r²SCAN+rVV10 run on MgAg(100)/tetragonal ZrO2(001) interface finished: shortest film–substrate distance = 2.01 Å, interface dipole Δ = -0.351 eV
r²SCAN+rVV10 run on Rh(100)/CaZrO3(010) interface, lattice match 2 finished: shortest film–substrate distance = 2.10 Å, interface dipole Δ = 1.18 eV
r²SCAN+rVV10 run on Al(111)/SrSb2O6(10-11) interface finished: shortest film–substrate distance = 1.79 Å, interface dipole Δ = -0.227 eV
r²SCAN+rVV10 run on NbIr3(100)/InP(100) interface finished: shortest film–substrate distance = 2.30 Å
r²SCAN+rVV10 run on TaSb2(001)/Lu2WO6(001) interface finished: shortest film–substrate distance = 1.92 Å, interface dipole Δ = 0.205 eV
r²SCAN+rVV10 run on Nd(0001)/CaZn2As2(0001) interface finished: shortest film–substrate distance = 2.84 Å, interface dipole Δ = -0.686 eV
r²SCAN+rVV10 run on AlTi4N3(0001)/Ge2Sb2Te5(0001) interface finished: shortest film–substrate distance = 2.64 Å, interface dipole Δ = 0.692 eV
r²SCAN+rVV10 run on Fm-3m Al(100) on P21/c Ca3WO6(001) finished: shortest film–substrate distance = 1.78 Å, interface dipole Δ = 2.65 eV